Calculated properties

crystal	system	method	remark	E_HOMO (slab, before reaction, vs. vacuum) [eV]	vacuum-referenced lowest unoccupied eigenvalue of the slab prior to the step [eV]	highest occupied energy level of the slab relative to vacuum after the reaction step and removal of any gaseous product [eV]
amorphous SiO2 with 4.1 F per nm²	etch step (*O)SiF3 + CH3F(g) → *OCH3 + SiF4(g) (CH3F breaking the last Si-O back bond; once the site has reacted with 1 HF), at the Si that starts bonded to F at 1.56, F at 1.57, F at 1.57 and O at 1.61 Å, whose 1.61 Å bond breaks, 1.45 nm² cell	r2SCAN+rVV10	one edge is a state of the slab's back; one patch of a glass that a learned potential made; one site of one small amorphous model; the surface is metastable, as it has a lower form	-8.87	-2.41	-8.11